Computed values

Within DFT (r2SCAN), TaMnFeAl (space group F-43m) is found to have a sizes of spin moments (with spin-orbit coupling, Ta) of 0.56 μB, a sizes of spin moments (with spin-orbit coupling, Mn) of 3.31 μB, a sizes of spin moments (with spin-orbit coupling, Fe) of 2.53 μB and a net spin moment (with spin-orbit coupling) of 4.89 μB per formula unit.